First-principles data

## Cu₂Na₂RbCsP₂ (Pm)
PBEsol results
electron effective mass: 0.24 m_e

## Zn₄HgSTe₄ (Imm2)
r2SCAN results
electron effective mass: 0.10 m_e

## irarsite (IrAsS) (P2₁3)
rSCAN results
calculated E_gap: 1.93 eV

## Ba₆Zn₆Ge₃SnSi₂ (P-62m)
r2SCAN results
D_calc: 5.292 g/cm3
mean nearest-neighbour distance: 2.850 angstrom
lattice constant a: 7.696 angstrom
lattice constant c: 9.843 angstrom
Sn–neighbour distance averaged over the 3 closest atoms: 2.719 angstrom
Si–neighbour distance averaged over the 3 closest atoms: 2.492 angstrom

## L12 Rh₃V
optB88-vdW results
density of states within about 0.4 eV of the Fermi energy: 0.788 states/eV per atom

## HgIr₂O₆ (P-31m), neutral Ir vacancy, 27-atom cell
PBEsol results
density of states within about 0.4 eV of the Fermi energy: 0.636 states/eV per atom
largest atomic spin magnetic moment: 0.001 Bohr magnetons

## MgCaO₂, (010) slab, about 9 Å thick, with Zn for the outermost Mg
HSE06 results
ionization potential: 5.00 eV

## Zn₂Ag₂Au₃ (C2/m), Zn-site Al, 1 in 8
r2SCAN results
ΔE_sub: -0.24 eV

## Sc2C (P-3m1), (10-10) surface, 5.7 Å film
HSE06 results
workfunction: 2.72 eV

## Bi₃SbSe₃Te₃ (Cm), Bi-site Pb (site 2 of 3), 1 in 9
PET-OMat-S+D3(BJ) (machine-learned potential) results
ΔE_sub: -0.15 eV

## TiTaSi₂ (R-3m), (11-20) slab, 7.1 Å film
r2SCAN results
density of states within about 0.2 eV of the Fermi energy: 0.702 states/eV per atom

## CoMgLi₂F₆ (R3)
r2SCAN results
lattice constant a: 5.050 angstrom
lattice constant c: 13.70 angstrom

## Al₄AuSrGe₂ (R-3m), neutral Sr vacancy, 32-atom cell
vdW-DF3-opt2 results
density of states within about 0.4 eV of the Fermi energy: 0.283 states/eV per atom

## La3Ru2Sn7 (P2/m), Pb substituting for Sn (site 3 of 4), 1 in 14
r2SCAN+SOC results
density of states within about 0.4 eV of the Fermi energy: 0.587 states/eV per atom

## AlFe₂Ti (Fm-3m), (110) slab, 4.1 Å film
PBEsol results
remark: doubtful
workfunction: 4.27 eV

## InGeTe₃ (P2₁/m)
HSE06 results
remark: doubtful: it includes the strain energy of another functional's geometry
formation energy from the elements: -0.14 eV/atom